First-principles data

TaO (#129) (in the VO lattice) was studied in DFT (PBEsol), where its mean nearest-neighbour distance equals 2.019 Å and its mean distance between the tantalum site and the 6 closest atoms equals 2.111 Å. Within hybrid DFT (HSE06), ilmenite-type LiNbO3 (R-3) (+1.5% shear strain between [1-100] and [11-20]) is found to have a mean nearest-neighbour distance of 1.926 Å, a d_min(Nb–first shell) of 1.871 Å and a longest Nb bond length in the first coordination shell of 2.127 Å. ZrTe2S6 (C2/m) (-3% biaxial strain in the (001) plane, other dimensions held) was studied in r2SCAN+D3(BJ), where its mean nearest-neighbour distance equals 2.591 Å, its d_min(Zr–first shell) equals 2.564 Å and its longest Zr bond length in the first coordination shell equals 2.569 Å. Pt7Ni2 (P-31m) (+2.4% biaxial strain in the (11-20) plane, other dimensions held) was studied in DFT (r2SCAN), where its mean nearest-neighbour distance equals 2.705 Å, its d_min(Ni–first shell) equals 2.697 Å and its longest Ni bond length in the first coordination shell equals 2.823 Å. Within hybrid DFT (HSE06), Pb3CdS2Se2 (R3m) (+2.4% shear strain between [11-20] and [1-100]) is found to have a mean nearest-neighbour distance of 2.900 Å, a d_min(Pb–first shell) of 2.932 Å and a longest Pb bond length in the first coordination shell of 3.067 Å. Ta5Ru (C2/m) (+3% uniaxial strain along [010], other dimensions held) was studied in DFT (r2SCAN), where its mean nearest-neighbour distance equals 2.807 Å, its d_min(Ta–first shell) equals 2.802 Å and its longest Ta bond length in the first coordination shell equals 3.341 Å. 2H delafossite CuAlO2 (-4.5% strain along [1-100], no Poisson relaxation) was studied in DFT (r2SCAN), where its mean nearest-neighbour distance equals 1.852 Å, its d_min(Al–first shell) equals 1.851 Å and its longest Al bond length in the first coordination shell equals 1.889 Å. Rb2CaMgAs2 (P-4m2) (on the lattice of K2CaMgAs2) was studied in DFT (r2SCAN), where its mean nearest-neighbour distance equals 3.028 Å and its mean distance between the rubidium site and the 14 closest atoms equals 3.801 Å. Within DFT (r2SCAN), Sn7C (#215) (applied [001]–[110] shear of +4.5%) is found to have a mean nearest-neighbour distance of 2.499 Å, a d_min(Sn–first shell) of 2.300 Å and a longest Sn bond length in the first coordination shell of 2.851 Å. Within HSE06+D3, HfS3 (#11) (+3% strain along [100], no Poisson relaxation) is found to have a mean nearest-neighbour distance of 2.310 Å, a d_min(S–first shell) of 2.057 Å and a longest S bond length in the first coordination shell of 2.756 Å. LaCo2Sn2B (#123) (in the LaCo2Ga2B lattice) was studied in DFT (r2SCAN), where its mean nearest-neighbour distance equals 2.304 Å and its mean distance between the tin site and the 4 closest atoms equals 2.493 Å. Ti4Ta4CrMo (#2) (-3.6% biaxial (001) strain at constant perpendicular cell length) was studied in DFT (r2SCAN), where its mean nearest-neighbour distance equals 2.593 Å, its d_min(Ti–first shell) equals 2.572 Å and its longest Ti bond length in the first coordination shell equals 3.325 Å. WTiSi (#59) (in the WMoSi lattice) was studied in DFT (r2SCAN), where its mean nearest-neighbour distance equals 2.503 Å and its mean distance between the titanium site and the 7 closest atoms equals 2.673 Å. Within DFT (r2SCAN), CsWBr6 (R-3m) (+4.5% biaxial strain in the (0001) plane, other dimensions held) is found to have a mean nearest-neighbour distance of 2.657 Å, a d_min(W–first shell) of 2.497 Å and a longest W bond length in the first coordination shell of 2.497 Å. Y2ZnAl3 (P3m1) (on the lattice of Y2ZnGa3) was studied in DFT (r2SCAN), where its mean nearest-neighbour distance equals 2.690 Å and its mean distance between the aluminum site and the 3 closest atoms equals 2.511 Å. In2LuAlS6 (#146) (in the Y2LuAlS6 lattice) was studied in DFT (r2SCAN), where its mean nearest-neighbour distance equals 2.534 Å and its mean distance between the indium site and the 6 closest atoms equals 2.698 Å. Within hybrid DFT (HSE06), β-cristobalite SiO2 (I-42d) (+4.5% shear strain between [110] and [001]) is found to have a mean nearest-neighbour distance of 1.610 Å, a d_min(Si–first shell) of 1.610 Å and a longest Si bond length in the first coordination shell of 1.611 Å. Within r2SCAN+rVV10, ZnGeS2 (#156) (in the ZnGeSe2 lattice) is found to have a mean nearest-neighbour distance of 2.459 Å and an average S-site bond length (first coordination sphere) of 2.485 Å. BiAlO3 (R3c) (on the lattice of InAlO3) was studied in DFT (r2SCAN), where its mean nearest-neighbour distance equals 1.927 Å and its mean distance between the bismuth site and the 6 closest atoms equals 2.380 Å. LaPd2SbAs (Cmcm) (on the lattice of LaMn2SbAs) was studied in DFT (PBEsol), where its mean nearest-neighbour distance equals 2.655 Å and its mean distance between the palladium site and the 8 closest atoms equals 2.676 Å. Within hybrid DFT (HSE06), Zn3In2O6 (R3m) (+3% biaxial strain in the (0001) plane, other dimensions held) is found to have a mean nearest-neighbour distance of 2.036 Å, a d_min(In–first shell) of 2.026 Å and a longest In bond length in the first coordination shell of 2.268 Å. TaAu (P4/mmm) (on the lattice of TaPt) was studied in DFT (r2SCAN), where its mean nearest-neighbour distance equals 2.803 Å and its mean distance between the gold site and the 12 closest atoms equals 2.836 Å. Ru4Al3Ge (#123) (in the Fe4Al3Ge lattice) was studied in DFT (PBEsol), where its mean nearest-neighbour distance equals 2.448 Å and its average Ru-site bond length (first coordination sphere) equals 2.563 Å. Within DFT (r2SCAN), Cs2Li4Br5Cl (#121) (applied [100]–[001] shear of +3.6%) is found to have a mean nearest-neighbour distance of 2.665 Å, a d_min(Cl–first shell) of 2.387 Å and a longest Cl bond length in the first coordination shell of 2.404 Å. PdCuSc2 (#225) (in the PdCuAl2 lattice) was studied in DFT (r2SCAN), where its mean nearest-neighbour distance equals 2.604 Å and its mean distance between the scandium site and the 8 closest atoms equals 2.604 Å. Within hybrid DFT (HSE06), Rb2Ag2SeTe (P-6m2) (-3% biaxial strain in the (10-10) plane, other dimensions held) is found to have a mean nearest-neighbour distance of 2.973 Å, a d_min(Se–first shell) of 2.673 Å and a longest Se bond length in the first coordination shell of 2.700 Å. Within DFT (r2SCAN), CoAlGe (#129) (+2% biaxial (110) strain at constant perpendicular cell length) is found to have a mean nearest-neighbour distance of 2.477 Å, a d_min(Al–first shell) of 2.497 Å and a longest Al bond length in the first coordination shell of 2.989 Å. Within r2SCAN+D3(BJ), GeS2 (#72) (in the SiS2 lattice) is found to have a mean nearest-neighbour distance of 2.208 Å and a mean distance between the germanium site and the 4 closest atoms of 2.208 Å. Within hybrid DFT (HSE06), Ti2Ru3Bi2 (#160) (in the Ti2Ru3Sb2 lattice) is found to have a mean nearest-neighbour distance of 2.624 Å and an average Bi-site bond length (first coordination sphere) of 2.878 Å. ordered PtS0.5Se1.25Te0.25 (#156) (+1.5% biaxial (0001) strain at constant perpendicular cell length) was studied in r2SCAN+D3(BJ), where its mean nearest-neighbour distance equals 2.514 Å, its d_min(S–first shell) equals 2.460 Å and its longest S bond length in the first coordination shell equals 2.462 Å. Within DFT (r2SCAN), CdCN2 (#122) (in the ZnCN2 lattice) is found to have a mean nearest-neighbour distance of 1.441 Å and a mean distance between the cadmium site and the 4 closest atoms of 2.176 Å. InAgSSe (#166) (in the YAgSSe lattice) was studied in DFT (r2SCAN), where its mean nearest-neighbour distance equals 2.659 Å and its mean distance between the indium site and the 7 closest atoms equals 2.888 Å.